Calculations on gaseous Ru(OAc)2⁺ (quartet, cation of: bis(acetato)ruthenium) with ωB97X-D3(BJ) yield a centre-to-ligand Ru–O distance of 2.002 Å, a smallest angle subtended at ruthenium by two bonded oxygen atoms of 65 deg and a maximum O–Ru–O valence angle of 180 deg.
Calculations on gaseous RuO2F2⁻ (doublet, anion of: difluorodioxoruthenium) with ωB97X-D3(BJ) yield a centre-to-ligand Ru–O distance of 1.694 Å, a centre-to-ligand Ru–F distance of 1.912 Å, an angle F-Ru-F of 85 deg, a minimum bond angle θ(F–Ru–O) of 112 deg, a widest F–Ru–O angle of 113 deg and an angle O-Ru-O of 117 deg.
With ωB97X-D3(BJ), we obtain for gaseous RuOI⁺ (singlet, cation of: iodooxoruthenium) (remark: a ground state's spin is unsure) a Ru–O distance of 1.576 Å, a Ru–I distance of 2.445 Å and an I–Ru–O angle of 131 deg.
Calculations on gaseous RuO2I⁺ (triplet, cation of: iododioxoruthenium) with ωB97X-D3(BJ) (remark: a ground state's spin is unsure) yield a centre-to-ligand Ru–O distance of 1.630 Å, a Ru–I distance of 2.501 Å, an I–Ru–O angle of 112 deg and an angle O-Ru-O of 132 deg.
With ωB97X-D3(BJ), we obtain for gaseous RuOF⁻ (quintet, anion of: fluorooxoruthenium) (remark: a ground state's spin is unsure) a Ru–O distance of 1.759 Å, a Ru–F distance of 2.038 Å and a F–Ru–O angle of 180 deg.
Calculations on the gas-phase protolysis Ru(C2H5)Cp(CO)2 + CH3OH → Ru(CH3O)Cp(CO)2 + C2H6 with ωB97X-D3(BJ) yield a r_Ru–O (new bond in product 1) of 2.02 Å, a Ru–O Mayer bond order in the first product (new bond) of 0.77, a net atomic charge of Ru in the first product by Hirshfeld partitioning of 0.39 e, a new H–C bond length in the second product of 1.10 Å and a Mayer bond index for the H-C bond formed in the second product of 0.98.
Calculations on the gas-phase protolysis RuCp2 + HCOOH → Ru(HCOO)Cp + CpH with ωB97X-D3(BJ) yield a r_Ru–O (new bond in product 1) of 2.16 Å, a Ru–O Mayer bond order in the first product (new bond) of 0.78, a net atomic charge of Ru in the first product by Hirshfeld partitioning of 0.38 e, a new H–C bond length in the second product of 1.11 Å and a Mayer bond index for the H-C bond formed in the second product of 0.92.
Calculations on the gas-phase oxygen atom transfer (OAT) reaction of RuO4 with CO forming RuO3 and CO2 with ωB97X-D3(BJ) yield a Ru–O bond distance (reacting bond, first reactant) of 1.66 Å, a Mayer bond index for the Ru-O bond that reacts in the first reactant of 1.58 and a Hirshfeld stockholder charge of the first reactant's ruthenium atom of 1.07 e.